wz-AlN:Zn,Sn with 12.5% Zn and 12.5% Sn as percentages of all cation sites, cell and ions relaxed to zero stress, single Al36Zn6Sn6N48 SQS cell by r2SCAN+rVV10 -> crystallographic density 4.286 g/cm^3, effective polar optical phonon frequency in the plane normal to c 602 cm-1, ω_eff,∥ of the polar phonons (∥ c) 550 cm-1
tetragonal (P42/nmc) Hf0.5Zr0.5O2 with Ti on 12.5% of the cation sites, clamped to the polar phase's (001) plane at 0% biaxial strain, in its own lowest orientation, one quasi-random Hf14Zr14Ti4O64 cell by r2SCAN+rVV10 (remark: the tetragonal cell is distorted, and is tetragonal only on average) -> crystallographic density 7.830 g/cm^3, effective phonon frequency of the polar modes 231 cm-1
nickel disilicide (Fm-3m, cubic), random distribution of Si on the Ni sublattice, c = 2.9/100 per lattice site, or 9% relative to Ni sites only by PBEsol -> volumetric mass density 4.66 g/cm^3, volumetric strain with respect to the ideal crystal with an equal number of sites (error bar of at least 0.5 percentage points) 2.2 %
P42/nmc-phase ZrO2 (tetragonal), in-plane lattice fixed to the polar phase's (011) plane at -1% biaxial strain, most stable orientation of this phase by r2SCAN+rVV10 -> crystallographic density 6.107 g/cm^3, effective phonon frequency of the polar modes 202 cm-1
solid Rh(C5Me5)(cod), molecular crystal, P21/c symmetry, primitive-cell Z = 4, hypothetical structure with the Co analogue as template by rev-vdW-DF2 -> dens. 1.492 g/cm^3, unique-axis lattice constant 9.375 Å, lowest zone-center optical phonon frequency 32 cm-1
orthorhombic Pca2_1 Hf0.5Zr0.5O2 doped with Si on 3.12% of the cation sites, with uncompensated vacancies on 1.56% of the O sites, cell and ions relaxed to zero stress, single Zr16Hf15SiO63 SQS cell by r2SCAN+rVV10 -> crystallographic density 8.011 g/cm^3, effective phonon frequency of the polar modes 310 cm-1
polar o-HfO2 with 18.8% of the cations replaced by Ce, cell and ions relaxed to zero stress, single Hf26Ce6O64 SQS cell by r2SCAN+rVV10 -> crystallographic density 9.740 g/cm^3, effective phonon frequency of the polar modes 282 cm-1
wurtzite ZnS with Cd on 25% of the cation sites, stress-free, one quasi-random Zn36Cd12S48 cell by r2SCAN+rVV10 -> crystallographic density 4.390 g/cm^3, effective polar optical phonon frequency in the plane normal to c 266 cm-1, ω_eff,∥ of the polar phonons (∥ c) 261 cm-1
wz-AlN:Zn,Zr with 16.7% Zn and 16.7% Zr as percentages of all cation sites, (0001) film, εxx = εyy = +3%, single SQS cell (Al32Zn8Zr8N48) by r2SCAN+rVV10 -> crystallographic density 4.124 g/cm^3, effective polar optical phonon frequency in the plane normal to c 545 cm-1, ω_eff,∥ of the polar phonons (∥ c) 430 cm-1
(La,Ge):Hf0.5Zr0.5O2, tetragonal P42/nmc, 12.5% La plus 6.25% Ge cation-site substitution with compensating vacancies on 3.12% of O sites, cell and ions relaxed to zero stress, single Hf13Zr13La4Ge2O62 SQS cell by r2SCAN+rVV10 (remark: the tetragonal cell is distorted, and is tetragonal only on average; the atoms moved further after the cell was relaxed, which leaves some stress) -> crystallographic density 7.821 g/cm^3, effective phonon frequency of the polar modes 263 cm-1
strontium-doped ZrO2 in the polar Pca2_1 phase, Sr on 9.38% of cation sites with compensating V_O on 4.69% of O sites, cell and ions relaxed to zero stress, single Zr29Sr3O61 SQS cell by r2SCAN+rVV10 -> crystallographic density 5.776 g/cm^3, effective phonon frequency of the polar modes 273 cm-1
Ge-substituted Hf0.5Zr0.5O2 with the tetragonal P42/nmc structure and an Ge cation fraction of 6.25%, Hf15Zr15Ge2O64 SQS supercell, one configuration, matched to the polar phase's (111) plane at +1% biaxial strain, own lowest-energy orientation by r2SCAN+rVV10 (remark: the tetragonal cell is distorted, and is tetragonal only on average) -> crystallographic density 8.080 g/cm^3, effective phonon frequency of the polar modes 234 cm-1